Computed values

Calculations on Sr3Ga3SbSi2O14 in P321 with r²SCAN yield a ρ_calc of 4.79 g/cm3, a decomposition energy ΔE_d (compound minus competing phases) of -40 meV per atom and an atomisation energy per atom of 5.56 eV per atom. Calculations on Mg3S16SrZn12 in I-43m, no. 217 with r²SCAN yield a ρ_calc of 3.61 g/cm3, a decomposition energy ΔE_d (compound minus competing phases) of 67 meV per atom and an atomisation energy per atom of 3.37 eV per atom. Calculations on Ta7W8Zn in P-43m, no. 215 (no spin) with r²SCAN yield a ρ_calc of 17.49 g/cm3, an atomisation energy per atom of 7.56 eV per atom and a DOS(E_F) of 0.544 per eV per atom. Calculations on ZnRh2O4 in Fd-3m with r²SCAN yield a ρ_calc of 7.20 g/cm3, a decomposition energy ΔE_d (compound minus competing phases) of -37 meV per atom and an atomisation energy per atom of 4.53 eV per atom. With r²SCAN, we obtain for beta-NNb2 (no spin) a ρ_calc of 8.21 g/cm3, an atomisation energy per atom of 6.94 eV per atom and a DOS(E_F) of 0.374 per eV per atom. As measured, NNb2 (phase not stated) has a density of 8.31 g/cm³ (X-ray). With r2SCAN+U+rVV10, we obtain for Cu2VO3(AsO4) in Cm a ρ_calc of 4.50 g/cm3 and a decomposition energy ΔE_d (compound minus competing phases) of 21 meV per atom. Calculations on O1-NiO2 with r2SCAN+U yield a ρ_calc of 4.89 g/cm3. With r²SCAN, we obtain for UTi4N4 in I4/m a ρ_calc of 7.65 g/cm3, a decomposition energy ΔE_d (compound minus competing phases) of 164 meV per atom, an atomisation energy per atom of 6.39 eV per atom and a DOS(E_F) of 0.67 per eV per atom.